DFT results

Within DFT (r2SCAN), Ba₃SiO₅ (No. 140) is found to have a theoretical density of 5.75 g/cc, an energy above the convex hull of competing phases of -5 meV/atom and a cohesive energy of 5.93 eV per atom. Pd₆MnMg (No. 107) was studied in DFT (r2SCAN), where its theoretical density equals 9.90 g/cc, its energy above the convex hull of competing phases equals 2 meV/atom, its cohesive energy equals 4.11 eV per atom and its electronic DOS g(E_F) equals 0.79 per eV per atom. Al4C2SeS (P3m1) was studied in rev-vdW-DF2, where its theoretical density equals 3.13 g/cc and its energy above the convex hull of competing phases equals 2 meV/atom. Within DFT (r2SCAN), Ca₅Ge₃F (No. 140) is found to have a theoretical density of 3.36 g/cc, an energy above the convex hull of competing phases of -5 meV/atom, a cohesive energy of 3.87 eV per atom and an electronic DOS g(E_F) of 0.41 per eV per atom. Pd₆S (No. 163) was studied in DFT (r2SCAN), where its theoretical density equals 10.38 g/cc, its energy above the convex hull of competing phases equals 4 meV/atom, its cohesive energy equals 4.09 eV per atom and its electronic DOS g(E_F) equals 0.57 per eV per atom. Within r2SCAN+U, Sn₃Ni₃Li₄Sb₂O₁₆ (No. 8) is found to have a theoretical density of 5.72 g/cc and an energy above the convex hull of competing phases of 31 meV/atom. Within r2SCAN+rVV10, Zr3AsTe3 (R3m) is found to have a theoretical density of 6.68 g/cc, an energy above the convex hull of competing phases of 98 meV/atom, a cohesive energy of 5.13 eV per atom and an electronic DOS g(E_F) of 0.62 per eV per atom. Within DFT-PBEsol, Co₉Lu₂Dy (No. 166) is found to have a theoretical density of 10.69 g/cc, an energy above the convex hull of competing phases of -9 meV/atom and an electronic DOS g(E_F) of 1.28 per eV per atom. NbMgSc (No. 129) was studied in DFT (r2SCAN), where its theoretical density equals 4.14 g/cc, its energy above the convex hull of competing phases equals 26 meV/atom, its cohesive energy equals 4.06 eV per atom and its electronic DOS g(E_F) equals 0.70 per eV per atom. Ag3AuS2 (R-3m) was studied in DFT (r2SCAN), where its theoretical density equals 6.35 g/cc, its energy above the convex hull of competing phases equals 42 meV/atom and its cohesive energy equals 3.08 eV per atom. When Ag3AuS2 (uytenbogaardtite, R-3c) is measured, the density is 8.45 g/cm³ (calculated from cell, X-ray). Re₂N (No. 194) was studied in DFT (r2SCAN), where its theoretical density equals 18.74 g/cc, its energy above the convex hull of competing phases equals 41 meV/atom, its cohesive energy equals 6.68 eV per atom and its electronic DOS g(E_F) equals 0.33 per eV per atom. B2 BePd was studied in DFT (r2SCAN), where its theoretical density equals 8.61 g/cc, its energy above the convex hull of competing phases equals -43 meV/atom, its cohesive energy equals 4.52 eV per atom and its electronic DOS g(E_F) equals 0.47 per eV per atom. As measured, it has a density of 8.54 g/cm³ (X-ray density). Within DFT (r2SCAN), B33 HfNi (Cmcm) is found to have a theoretical density of 12.32 g/cc, an energy above the convex hull of competing phases of -75 meV/atom, a cohesive energy of 6.01 eV per atom and an electronic DOS g(E_F) of 0.56 per eV per atom. Within r2SCAN+U, V₂Si₂O₇ (No. 2) is found to have a theoretical density of 3.77 g/cc and an energy above the convex hull of competing phases of 44 meV/atom. FeMg₂O₄ (No. 65) was studied in r2SCAN+U, where its theoretical density equals 3.92 g/cc and its energy above the convex hull of competing phases equals 65 meV/atom. Within DFT (r2SCAN), Ga₃CuTi₅ (No. 193) is found to have a theoretical density of 6.07 g/cc, an energy above the convex hull of competing phases of 43 meV/atom, a cohesive energy of 4.39 eV per atom and an electronic DOS g(E_F) of 0.72 per eV per atom.